Calculated properties

Q: What does r²SCAN+rVV10//rev-vdW-DF2 give for CHN(CH)CH2CHN* → CHN(CH)CHCHN* + H* on Co/Si-terminated CoSi2(110) (remark: not checked against measurements)?
A: The reaction energy E_rxn, non-interacting separate adsorbates is -0.12 eV.

Q: What does RPBE give for SiC (P63mc) (6H phase, sheared along [-12-10] on (10-10), remaining stresses zero) (remark: the same calculation in r2SCAN missed its lab check)?
A: The ideal shear strength (ISS) taken as the first peak in true stress is 33.2 GPa.

Q: What does ωB97M-V//ωB97X-D3(BJ) give for the gas-phase formation of W(CH3)4Cl2 and CH4 from W(CH3)5Cl and HCl by protonolysis (remark: this method missed its lab check on transition metals' reaction enthalpies)?
A: The ΔH_r(T = 298 K) is -131.8 kJ/mol, the ΔG_r at 1 bar and 100 °C is -128.9 kJ/mol, the ΔG_r at 1 bar and 200 °C is -127.8 kJ/mol, the ΔG_r at 1 bar and 300 °C is -126.5 kJ/mol and the ΔG_r at 1 bar and 400 °C is -125.0 kJ/mol.

Q: What does optB86b-vdW on r²SCAN geometries give for solute Rh atoms in Mo2C (Pbcn) (rich limits from the elemental reference phases or the onset of spontaneous vacancy formation, neglecting secondary compound phases) (remark: not checked against measurements)?
A: The Q_int (equilibrium, Mo-rich, from the most stable site) is 4.90 eV and the Q_int (equilibrium, C-rich, from the most stable site) is 5.18 eV.

Task: estimate the r²SCAN + transition-state theory result for Cl_i in a-In-Ga-Zn-O (In:Ga:Zn = 2:2:1) (mean value over the sites) (remark: a learned potential made the glass; not checked against measurements; a lower hop is often missed; one hop doesn't show how mobile it is).
Answer: log10 of the Cl hopping rate in s⁻¹ over the lowest barrier, charge state -1, at 100 °C -6.4, log10 of the Cl hopping rate in s⁻¹ over the lowest barrier, charge state -1, at 250 °C -1.0 and log10 of the Cl hopping rate in s⁻¹ over the lowest barrier, charge state -1, at 400 °C 2.0

Task: estimate the LC-ωPBE-D3(BJ)/SMD//B3LYP-D4 result for Si-Ge bond breaking by F⁻(aq) in SiGe modeled as a SiH2(GeH3)-GeH3 cluster (4 additional explicit water molecules, 1 M etchant, associative mechanism) (remark: this method missed its lab check).
Answer: Gibbs free energy of the reactant complex relative to the separated reactants at 25 °C 25.8 kJ/mol, Gibbs free energy of the first transition state (Si-F bond formation) relative to the separated reactants at 25 °C 59.8 kJ/mol, relative Gibbs energy of intermediate 1 (adduct, 25 °C, separated reactants = 0) 57.6 kJ/mol, ΔG of the second intermediate vs. separated reactants (bond broken, new group bound to the center, 25 °C) 88.4 kJ/mol, Gibbs energy at 25 °C of the third reaction intermediate (bond broken, new group bonded to the center) minus that of the separated reactants 89.8 kJ/mol and ΔG(isolated reactants → H-transfer TS4) at 25 °C 95.1 kJ/mol

Q: What does HSE06 give for an added P atom (bonded to 2 Si at 2.20 to 2.21 Å with an angle of 104°; 0.4 Å into the Si from the interface) at a Si dangling bond (backed by two Si and one O) with P in place of the Si (charge -2; 0.4 Å into the Si from the interface) in a stack of HfO2/Si(001) (remark: one small model of the interface; includes a wider rearrangement of the stack)?
A: The ground-state P partial charge from intrinsic atomic orbitals is -0.53 e.

Q: What does PBEsol give for the band of the skeletal bend at CH bonded to two C and Ir (the 2nd highest in wavenumber of 4 such; one mode per cell) at the reacting site after the step RuCp2 → Ru(C5H5)* + C5H5* on Ir(111) surface with a (2×2) overlayer of O in fcc hollows at 0.25 ML coverage (cell area 1.0 nm²) (remark: such values missed their lab check in r2SCAN+rVV10; the product may have lower forms)?
A: The harmonic frequency is 632 cm-1.

Task: estimate the r²SCAN result for LiF (Fm-3m) (under uniaxial tension along [111], all other stress components relaxed) (remark: past the first instability in r2SCAN; on a coarse k-mesh that may miss the band edges).
Answer: bandgap at the r2SCAN peak stress 5.33 eV

Task: estimate the LC-ωPBE-D3(BJ)/SMD//B3LYP-D4 with no outer waters result for the aqueous conversion of [Zr(C3H4O3)(H2O)6]²⁺ (square antiprismatic, singlet, ligand bound by 1 alcohol O and 1 carboxyl O) to [Zr(C3H5O3)(OH)(H2O)4]²⁺ (pentagonal bipyramidal, singlet, ligand bound by 1 alcohol OH and 1 carboxyl O, protonated at coordinated alcohol O) (balanced by liquid water; ligand, in any protonation state: L-lactate) (remark: not checked against measurements).
Answer: change in standard Gibbs free energy at 25 °C -8.3 kJ/mol

Q: What does PBEsol on HSE06 geometries give for the complex formed by substitutional tantalum on the hafnium site and substitutional magnesium on the hafnium site in monoclinic HfO2 (P21/c) (charge -2, spin 1/2, about C1 symmetry, nucleus: Ta with 7 O at 1.98 to 2.25 Å, part of the defect and with the most spin) (remark: transition-metal guests' couplings missed their lab check; the orbital term is left out, and may be large; the isotropic part lacks core polarization)?
A: The ¹⁸¹Ta anisotropic hyperfine parameter b (A∥ = a + 2b) is -59.2 MHz.

Task: estimate the rev-vdW-DF2 result for the Al-terminated NiAl(100) slab with Ir substituted at one Al site 2.9 Å below the surface (remark: this method missed its lab check on pure metals).
Answer: energy of segregation from the corresponding site 5.7 Å deep to this site (negative if favorable) -0.70 eV

Q: What does r²SCAN+rVV10 give for SiMe3Cl adsorbed on fluorinated anatase TiO2(001), with 4.7 terminal F per nm² (coverage 0.78 × 10¹⁴ cm⁻², molecular state) (remark: the real surface's reconstruction is left out; at best metastable, as a reacted form is lower in r2SCAN+rVV10)?
A: The length of the shortest adsorbate-to-surface Cl-Ti bond is 2.60 angstrom and the largest Si-Cl bond length change upon adsorption is 0.060 angstrom.

Q: What does HSE06 ΔSCF on r²SCAN geometries give for an O atom (of a hydroxyl; neighbours Ga at 1.96 Å (which has 5 O), Zn at 2.00 Å (4 O); H at 0.976 Å; 0.98 Å from the defect) at interstitial H (charge +1; as a hydroxyl; nearest metals Ga at 2.4 Å, Zn at 2.6 Å, Zn at 2.6 Å, Ga at 2.8 Å and Zn at 3.1 Å) in In-Ga-Zn oxide (amorphous, 1:3:6 metal atomic ratio) (remark: a learned potential made the glass; without the cell's charged background, about 0.2 eV higher per unit of positive charge)?
A: The O 1s core-level shift (CLS) from the mean O binding energy in the pristine film is 1.27 eV.

Q: What does r²SCAN give for amorphous Si2N2O with one added Sn atom (charge 0 e, most stable site in each amorphous cell, cell-averaged) (remark: a learned potential made the glass; the guest binds to a flaw of the glass in some cells)?
A: The total magnetisation is 0.0 μB.

Task: estimate the PBEsol + Kubo-Greenwood result for Cl randomly substituted for Si in NiSi2 (Fm-3m) (mean over directions with stationary atoms, defect-to-lattice-site ratio 2.9:100, or 4% of the silicon positions) (remark: many defects may have changed form on relaxing).
Answer: ρ_res 60.8 μΩ-cm and ratio of residual resistivity ρ_0 to defect content 21 μΩ cm per % of sites

Task: estimate the DLPNO-CCSD(T)/CBS//B3LYP-D4 plus ωB97M-V/SMD solvation result for the aqueous cleavage of the Ge-Si bond of GeH2F-SiH3 (a cluster model of SiGe) by OH⁻ (3 further explicit waters, etchant at 1 mol/L, associative path) (remark: this method missed its lab check; no saddle was found, so a constrained structure stands in for it).
Answer: G_rel(TS2) at 25 °C (Ge–Si bond rupture, isolated reactants = 0) 90.1 kJ/mol and ΔG(isolated reactants → TS3) at 25 °C with the Ge-O bond forming in TS3 85.2 kJ/mol

Q: What does ωB97M-V//ωB97X-D3(BJ) give for the gas-phase dissociation TePhCl → TePh + Cl (remark: not checked against measurements)?
A: The dissociation energy at 0 K is 2.56 eV.

Task: estimate the RPBE//rev-vdW-DF2 result for the reaction Rh(EtCp)(chd)* → Rh(cyclo[C(CHCH3)CHCHCHCH])(chd)* + H* on Rh(211) precovered with 7.9 NH per nm² (1.78 nm² cell, chd: 1,3-cyclohexadiene).
Answer: apparent activation energy relative to the gas-phase reactant 1.81 eV

Task: estimate the HSE06 on r²SCAN+rVV10 geometries result for antipolar orthorhombic (Pbca) Hf0.25Zr0.75O2 with Al on 12.5% of the cation sites and compensating vacancies on 3.12% of the O sites (stress-free, one quasi-random Zr21Hf7Al4O62 cell) (remark: not checked against measurements; a more distorted form of the stress-free polar phase is lower).
Answer: relative energy (polar Pca2_1 phase = 0) 17.1 meV per formula unit

Q: What does rev-vdW-DF2 give for the Langmuir–Hinshelwood step Al(CH3)3* + MoO2I2* → Al(CH3)3I* + MoO2I* on Mo(111) (remark: this method puts whole depositions too far uphill; a bond is so stretched that an adsorbate may be little more than its pieces; a pose with a barely broken bond is lower)?
A: The reaction energy E_rxn, non-interacting separate adsorbates is 2.01 eV.

Task: estimate the RPBE//rev-vdW-DF2 result for the reaction SiH3CH3* → SiH2CH3* + H* on Ni/Si-terminated NiSi(111) precovered with 1.9 (Cp) per nm² (surface cell area 1.54 nm²) (remark: any barrier to entering the layer is left out).
Answer: apparent activation energy relative to the gas-phase reactant 0.43 eV

Task: estimate the CCSD(T)//ωB97X-D3(BJ) result for the gas-phase ion-pair formation e⁻ + BMe3(SMe2) → BMe2(SMe2)⁺ + CH3⁻ + e⁻ (remark: not checked against measurements).
Answer: thermochemical threshold E_th(0 K) 8.66 eV

Q: What does HSE06 on r²SCAN geometries give for Zn2SnO4 (P4122) with Cl replacing 3.12% of the O atoms, i.e. 1.5×10²¹ Cl atoms per cm³ (ordered neutral dopants, site coordinated by 3 Zn + 1 Sn, undoped-host r2SCAN lattice, point symmetry 1, no SOC) (remark: not checked against measurements)?
A: The rigid-band Fermi level above the CBM of the pristine host at the same electron density is 1.385 eV and the rigid-band density of states at the Fermi level of the undoped host at the same electron concentration is 2.2e+21 per eV per cm³.